{"formula": "bixbyite In2O3", "sg": "Ia-3", "case": "Ga on In's site next to Zn on In's site, charge 0, spin 1/2, on the In site with 6 O at a mean 2.18 Å and the In site with 6 O at a mean 2.19 Å, about C1 symmetry, nucleus: In with 6 O at 2.13 to 2.27 Å, 4.83 Å from the atom with the most spin", "xc": "DD-PBE0 on HSE06 geometries", "remark": "a lower, rearranged state exists; the sign means little, as η is near 1", "¹¹⁵In nuclear quadrupole coupling constant [MHz]": 99.2}